First-principles data

Se-substitutional Sn in freestanding ML 1T-PtSe2 by HSE06 (remark: a hybrid suits the metal reservoir poorly; a lower bound, as the guest's own compounds aren't counted; not checked against measurements) → defect formation energy in the neutral charge state, Pt-rich limit, α-Sn reference 0.84 eV, defect formation energy in the neutral charge state, Se-rich limit, α-Sn reference 1.62 eV
Se-substitutional N in freestanding ML 1T-SnSe2 by HSE06 (remark: not checked against measurements) → neutral-state formation energy with gaseous N2 and solid selenium as the reference phases 3.05 eV
a vacancy of Pd in free-standing monolayer PdSe2 (pentagonal) by rev-vdW-DF2 (remark: not checked against measurements) → neutral-state formation energy with face-centred cubic palladium as the reference phase 1.88 eV, neutral defect formation energy (Se-rich) 1.50 eV, neutral defect formation energy (Pd-rich) 1.88 eV
O on Se's site in free-standing monolayer GeSe (puckered) by r²SCAN+rVV10 (remark: a lower bound, as the guest's own compounds aren't counted; not checked against measurements) → neutral defect formation energy (Ge-rich, O from O2 gas) -1.66 eV, neutral defect formation energy (Se-rich, O from O2 gas) -1.49 eV
Sn on Ga's site in free-standing monolayer GaS by HSE06 (remark: a lower bound, as the guest's own compounds aren't counted; not checked against measurements) → defect formation energy in the neutral charge state, Ga-rich limit, α-Sn reference 2.16 eV, defect formation energy in the neutral charge state, S-rich limit, α-Sn reference 0.61 eV
adatom of Se on free-standing monolayer WSe2 (2H) under 2% biaxial compression by r²SCAN+rVV10 (remark: not checked against measurements) → E^f[X^0] with μ_Se fixed at bulk elemental Se 1.45 eV, neutral defect formation energy (W-rich) 2.25 eV, neutral defect formation energy (Se-rich) 1.45 eV
SH on P's site in free-standing monolayer phosphorene by HSE06 (remark: not checked against measurements) → formation energy when neutral (from α-S, H2 gas and black P) 0.40 eV, formation energy when neutral (with P from the monolayer itself and the rest from the elements) 0.41 eV
substitutional Cu on the W site in freestanding 2H-WS2 monolayer by HSE06 (remark: a lower bound, as the guest's own compounds aren't counted; not checked against measurements) → formation energy at q = 0 under tungsten-rich conditions with face-centered cubic copper as the Cu source 6.19 eV, formation energy at q = 0 under sulfur-rich conditions with face-centered cubic copper as the Cu source 3.45 eV
I on S's site in free-standing monolayer 2H-MoS2 by r²SCAN+rVV10 (remark: a lower bound, as the guest's own compounds aren't counted; not checked against measurements) → zero-charge defect formation energy, molybdenum-rich growth conditions, solid I as reference phase 0.97 eV, zero-charge defect formation energy, sulfur-rich growth conditions, solid I as reference phase 2.35 eV
substitutional Bi on the Te site in freestanding 2H-MoTe2 monolayer by r²SCAN+rVV10 (remark: a lower bound, as the guest's own compounds aren't counted; not checked against measurements) → zero-charge defect formation energy, molybdenum-rich growth conditions, solid Bi as reference phase 1.21 eV, zero-charge defect formation energy, tellurium-rich growth conditions, solid Bi as reference phase 1.54 eV
Hf-substitutional Sn in freestanding ML 1T-HfS2 by HSE06 (remark: a lower bound, as the guest's own compounds aren't counted; not checked against measurements) → defect formation energy in the neutral charge state, Hf-rich limit, α-Sn reference 4.43 eV, defect formation energy in the neutral charge state, S-rich limit, α-Sn reference -0.88 eV
free-standing TiS3 monolayer with an S adatom by HSE06 (remark: depends on the cell's size; not checked against measurements) → ΔHf for q = 0 with α-S as the reservoir 1.27 eV, neutral defect formation energy (Ti-rich) 2.76 eV, neutral defect formation energy (S-rich) 1.27 eV
O on S's site in free-standing monolayer SnS (puckered) by r²SCAN+rVV10 (remark: depends on the cell's size; a lower bound, as the guest's own compounds aren't counted; not checked against measurements) → neutral defect formation energy (Sn-rich, O from O2 gas) -2.20 eV, neutral defect formation energy (S-rich, O from O2 gas) -1.43 eV
interstitial N inside the layer in free-standing monolayer ZrNCl (β) by HSE06 (remark: not checked against measurements) → E_form (neutral, from N2 gas) 3.82 eV
O on Se's site beside a vacancy of Se across the layer in free-standing monolayer 2H-MoSe2 by HSE06 (remark: not checked against measurements) → neutral-state formation energy with gaseous O2 and solid selenium as the reference phases 1.47 eV
substitutional Ni on the N site (Ni_N) in freestanding monolayer h-BN by HSE06 (remark: a hybrid suits the metal reservoir poorly; not checked against measurements) → formation energy when neutral (from fcc Ni and N2 gas) 7.65 eV
substitutional N on the Te site in freestanding 2H-WTe2 monolayer by r²SCAN+rVV10 (remark: not checked against measurements) → neutral-state formation energy with gaseous N2 and solid tellurium as the reference phases 0.41 eV
O_S point defect in 1L Janus WSSe (2H), free-standing by r²SCAN+rVV10 (remark: not checked against measurements) → E_f(q=0), references O2 gas and α-S -1.24 eV
substitutional In on the Sn site in freestanding SnO monolayer by HSE06 (remark: not checked against measurements) → neutral formation energy referenced to solid In and α-Sn 0.74 eV
Se-substitutional C in freestanding ML 1T-HfSe2 by rev-vdW-DF2 (remark: depends on the cell's size; a carrier spreads over the cell; a lower bound, as the guest's own compounds aren't counted; not checked against measurements) → charge-neutral formation energy, Hf-rich limit, C from graphite 1.79 eV, charge-neutral formation energy, Se-rich limit, C from graphite 3.70 eV
an adatom of K on free-standing monolayer 1T-SnS2 by r²SCAN+rVV10 (remark: depends on the cell's size; not checked against measurements) → E_form (neutral, bcc K reference) -1.99 eV
substitutional Se on the In site in freestanding InSe monolayer by r²SCAN+rVV10 (remark: not checked against measurements) → ΔHf for q = 0 with solid Se and solid In as reservoirs 2.79 eV, neutral defect formation energy (In-rich) 3.99 eV, neutral defect formation energy (Se-rich) 1.59 eV
a vacancy of Pt in free-standing monolayer 1T-PtS2 by rev-vdW-DF2 (remark: not checked against measurements) → neutral-state formation energy with face-centred cubic platinum as the reference phase 3.80 eV, neutral defect formation energy (Pt-rich) 3.80 eV, neutral defect formation energy (S-rich) 2.80 eV